crystal & space group & case & functional & result & expt. \\
\hline
CsRb4GeAs3 & Pnma & temperature: 300, mass of: As, mass: 209.0 & Boltzmann equation in r2SCAN, with As's mass set to 209 & mean lattice thermal conductivity at 300 K by the Boltzmann equation in r2SCAN, with one element's mass changed 0.29 W/(m K); lattice thermal conductivity in its best direction at 300 K by the Boltzmann equation in r2SCAN, with one element's mass changed 0.38 W/(m K); lattice thermal conductivity in its worst direction at 300 K by the Boltzmann equation in r2SCAN, with one element's mass changed 0.21 W/(m K); ratio of the best direction's lattice thermal conductivity to the worst's at 300 K by the Boltzmann equation in r2SCAN, with one element's mass changed 1.85; mean lattice thermal conductivity with one isotope of each element at 300 K by the Boltzmann equation in r2SCAN, with one element's mass changed 0.29 W/(m K); mean width of the phonons, as a share of their frequency, at 300 K by the Boltzmann equation in r2SCAN, with one element's mass changed 4.56 % & - \\
PmPd2Pb & Fm-3m & - & DFT (r2SCAN) & volume 20.9 Å³/atom & - \\
CdPt3O4 & Pm-3n & - & DFT (PBEsol) & magnetic moment 0.00 μB/atom & - \\
TlRh5S8 & P-1 & temperature: 600, bands: hse06, carriers: holes, doping: 19 & phonons at Γ and the response to a field (r2SCAN) & static permittivity, as AMSET was given it 27.8; polar phonon's effective energy 8 meV & - \\
bismuthinite (Bi2S3) & Pnma & - & r2SCAN+rVV10 & density 6.81 g/cm³; energy above competing phases -83 meV/atom; cohesive energy 3.32 eV/atom & density 6.78 g/cm³ (orthorhombic, 298 K), cohesive energy 1393.7 kJ/mol (298.15 K, enthalpy of atomisation at 298 K) \\
LaSiO & Cmcm & - & DFT (r2SCAN) & shear modulus 40 GPa; Young's modulus 102 GPa & - \\
LiAlSi7As2 & P3m1 & temperature: 300 & hybrid DFT (HSE06) & lattice thermal conductivity along c at 300 K by the Boltzmann equation in HSE06 4.30 W/(m K) & - \\
YMg3Sb5Se6S6 & Cm & (0 1 0) slab & DFT (r2SCAN) & surface energy 0.48 J/m2 & - \\
Sc2BeBSe & P-6m2 & - & DFT (r2SCAN) & bulk modulus 112 GPa & - \\
LaSc3Te6 & C2/m & - & hybrid DFT (HSE06) & magnetic moment 0.00 μB/atom & - \\
Ba3Ga2Ge2 & Immm & - & DFT (r2SCAN) & resistivity at 300 K of a square wire 8 nm wide in r2SCAN, with any correction for spin-orbit coupling 66.1 μΩ cm; Drude lifetime of the electrons at 300 K 10.3 fs; phonon-limited resistivity at 77 K by Ziman's formula in r2SCAN, with any correction for spin-orbit coupling 21.25 μΩ cm; plasma energy in r2SCAN 2.16 eV; rise of the phonon-limited resistivity with temperature at 300 K in r2SCAN, with any correction for spin-orbit coupling 0.345 % per K; ratio of the highest to the lowest resistivity by direction in r2SCAN, with any correction for spin-orbit coupling 14.73 & - \\
MgBeSi2As4 & I-4 & bands: hse06, direction: fastest, kelvin: 300, field: 100, length: 50 & ensemble Monte Carlo (on r2SCAN's valleys corrected by HSE06) & maximum drift velocity of electrons 1.10 10⁷ cm/s; field at which electrons reach 90% of their maximum velocity 19 kV/cm; fall of the electrons' velocity between the field of its maximum and twice that field 10 %; drift velocity of electrons at 100 kV/cm 0.90 10⁷ cm/s; mean energy of electrons at 100 kV/cm 0.252 eV; mean velocity of electrons over their first 50 nm at 100 kV/cm 1.36 10⁷ cm/s & - \\
Zr6InSb & Pm-3 & - & DFT (r2SCAN) & volume 22.4 Å³/atom & - \\
Ca2Pd2Sn & C2/c & (1 0 1) slab & DFT (r2SCAN) & work function 3.45 eV & - \\
TiWC2 & P63/mmc & - & DFT (r2SCAN) & bulk modulus 333 GPa & - \\
Li2HgGeTe4 & I-42m & - & hybrid DFT (HSE06) & calculated band gap 1.21 eV & - \\
KCu2Se2 & I4/mmm & - & r2SCAN+rVV10 & bulk modulus 42 GPa & - \\
KAsS2 & Cc & - & Boltzmann equation in r2SCAN+rVV10 & share of the lattice thermal conductivity that is tunnelling between modes in r2SCAN with dispersion forces at 300 K 20 %; ratio of the best direction's lattice thermal conductivity to the worst's at 300 K by the Boltzmann equation in r2SCAN 1.76; lattice thermal conductivity in its worst direction at 300 K by the Boltzmann equation in r2SCAN 0.67 W/(m K); mean width of the phonons, as a share of their frequency, in r2SCAN with dispersion forces at 300 K 3.6 %; mean lattice thermal conductivity at 300 K by the Boltzmann equation in r2SCAN 0.86 W/(m K) & - \\
SrIn2As2 & P63/mmc & - & DFT (r2SCAN) & volume 28.5 Å³/atom & - \\
YTa2C3 & P-3m1 & spin-orbit: if heavy & Ziman's formula (on r2SCAN's electron-phonon coupling, with PBEsol's spin-orbit correction) & rise of the phonon-limited resistivity with temperature at 300 K in r2SCAN, with any correction for spin-orbit coupling 0.428 % per K & - \\
Ba10ThTe24 & P422 & - & r2SCAN+rVV10 & formation energy -1.34 eV/atom & - \\
orthorhombic dinickel silicide & - & - & Meep, on r2SCAN & wire-grid extinction ratio at 365 nm 21.7 dB; wire-grid transmittance at 365 nm 65 % & - \\
Ga5Sb4P & I-4 & temperature: 300 & derived from AMSET without the carriers' screening of phonons (r2SCAN's bands fitted to HSE06's, with spin-orbit coupling), and from the phonons' Boltzmann equation (r2SCAN) & peak figure of merit with holes at 900 K for the lattice scaled from 300 K 0.69 & - \\
Sn3TeSe2 & Pnma & temperature: 600, bands: hse06, carriers: electrons, doping: 19 & perturbation theory (r2SCAN) & electronic permittivity, as AMSET was given it 17.1 & - \\